We ran DFT (r2SCAN) on rhombohedral Zr2Ir3Si (zirconium iridium silicide) (space group R-3m) and found that its mean Bader basin volume (Zr) is 13.2 Å³, its mean Bader basin volume (Ir) is 19.9 Å³ and its mean Bader basin volume (Si) is 10.9 Å³.